LAK on r2SCAN geometries run on cubic BN (F-43m) with Ge on 3.12% of the B sites (2.7×10²¹ cm⁻³), periodic array of neutral dopants, at the undoped r2SCAN lattice, no spin-orbit coupling (remark: not checked against measurements) finished: EF − EC = 0.718 eV
r²SCAN run on ZnO (P63mc) with I on 1.39% of the O sites (5.9×10²⁰ cm⁻³), periodic array of neutral dopants, at the undoped r2SCAN lattice, no spin-orbit coupling (remark: not checked against measurements) finished: EF − EC (undoped host with the same number of electrons in jellium) = 0.872 eV
HSE06 on r2SCAN geometries run on In₂O₃ (Ia-3) doped with tellurium to 9.5×10²⁰ cm⁻³ (3.12% of the indium sites), periodic array of neutral dopants, site beside 6 O, at the undoped r2SCAN lattice, site symmetry 3, no spin-orbit coupling (remark: not checked against measurements; another form is close in energy, and other methods may prefer it) finished: EF − EC (undoped host with the same number of electrons in jellium) = 1.230 eV
TASK on r2SCAN geometries run on Ti-substituted InGaZnO₄ (R3m, 25% of the Zn sublattice, 3.1×10²¹ cm⁻³), crystal with Ga and Zn in separate layers, periodic array of neutral dopants, at the undoped r2SCAN lattice, site symmetry m, no spin-orbit coupling (remark: not checked against measurements; another form is close in energy, and other methods may prefer it; dopant states pin the Fermi level, so the carrier count is an estimate) finished: height of the Fermi level above the conduction band bottom for rigid-band doping of the pure crystal to the same free-electron density = 1.774 eV, rigid-band density of states at the Fermi level of the undoped host at the same electron concentration = 3e+21 per eV per cm³
LAK on r2SCAN geometries run on GaSb (F-43m) at a substitutional Si doping level of 2.7×10²⁰ cm⁻³ (Ga-site dopant fraction x = 1.56%), periodic array of neutral dopants, at the undoped r2SCAN+rVV10 lattice, no spin-orbit coupling (remark: not checked against measurements) finished: height of the Fermi level above the conduction band bottom for rigid-band doping of the pure crystal to the same free-electron density = 0.349 eV, rigid-band density of states at the Fermi level of the undoped host at the same electron concentration = 2e+21 per eV per cm³
TASK on r2SCAN geometries run on Cl-doped wurtzite CdS (P6₃mc) with 6.25% of the S sites replaced by Cl (1.2×10²¹ cm⁻³), periodic array of neutral dopants, at the undoped r2SCAN+rVV10 lattice, no spin-orbit coupling (remark: not checked against measurements) finished: height of the Fermi level above the conduction band bottom for rigid-band doping of the pure crystal to the same free-electron density = 1.203 eV, rigid-band density of states at the Fermi level of the undoped host at the same electron concentration = 2.4e+21 per eV per cm³
LAK on r2SCAN geometries run on Bi-doped Si₃Ge (P-4m2, 1.04% of Si sites substituted, 3.8×10²⁰ cm⁻³), ordered alloy, periodic array of neutral dopants, site beside 2 Si and 2 Ge, at the undoped r2SCAN lattice, site symmetry mm2, no spin-orbit coupling (remark: not checked against measurements; another form is close in energy, and other methods may prefer it) finished: height of the Fermi level above the conduction band bottom for rigid-band doping of the pure crystal to the same free-electron density = 0.268 eV, rigid-band density of states at the Fermi level of the undoped host at the same electron concentration = 3.2e+21 per eV per cm³
LAK on r2SCAN geometries run on In₂O₃ (Ia-3) doped with silicon to 4.8×10²⁰ cm⁻³ (1.56% of the indium sites), periodic array of neutral dopants, site beside 6 O, at the undoped r2SCAN lattice, site symmetry -3, no spin-orbit coupling (remark: not checked against measurements; another form is close in energy, and other methods may prefer it) finished: EF − EC = 0.814 eV
LAK on r2SCAN geometries run on I-doped wurtzite CdS (P6₃mc) with 6.25% of the S sites replaced by I (1.2×10²¹ cm⁻³), periodic array of neutral dopants, at the undoped r2SCAN+rVV10 lattice, no spin-orbit coupling (remark: not checked against measurements) finished: EF − EC (undoped host with the same number of electrons in jellium) = 1.286 eV
TASK on r2SCAN geometries run on P42/mnm SnO₂ with [I_O] = 1.7×10²¹ cm⁻³ (3.12% of O sites), periodic array of neutral dopants, at the undoped r2SCAN lattice, site symmetry m, no spin-orbit coupling (remark: not checked against measurements; the host is distorted throughout the cell; another form is close in energy, and other methods may prefer it; the Fermi level is uncertain) finished: EF − EC = 1.421 eV
LAK on r2SCAN geometries run on ZnSe (F-43m) at a substitutional Al doping level of 6.9×10²⁰ cm⁻³ (Zn-site dopant fraction x = 3.12%), periodic array of neutral dopants, at the undoped r2SCAN lattice, no spin-orbit coupling (remark: not checked against measurements) finished: height of the Fermi level above the conduction band bottom for rigid-band doping of the pure crystal to the same free-electron density = 1.073 eV, rigid-band density of states at the Fermi level of the undoped host at the same electron concentration = 2.2e+21 per eV per cm³
r²SCAN run on anatase TiO₂ (I41/amd) doped with Ta on 1.56% of the Ti sites (4.6×10²⁰ cm⁻³), periodic array of neutral dopants, at the undoped r2SCAN lattice, no spin-orbit coupling (remark: not checked against measurements) finished: EF − EC (undoped host with the same number of electrons in jellium) = 0.212 eV